Calculated properties

Task: estimate the vdW-DF-C09 result for Ag₃AlAu₃Ga₂Y₃ (space group Imm2, No. 44) (remark: doubtful: it includes the strain energy of another functional's geometry).
Answer: excess enthalpy over a mechanical mixture of F-43m YAuAgAl and F-43m YAuAgGa -4.310 meV atom⁻¹